Simulation summary

Compound, Functional, Net moment [μB per atom]
baddeleyite-type hafnia, r²SCAN+rVV10, 0.0